Computed values

[r²SCAN] NiPdSe4Sr2 (C2/m, monoclinic): excess enthalpy over a mechanical mixture of Cmcm SrPdSe2 and Cmcm SrNiSe2 = 4.167 meV/atom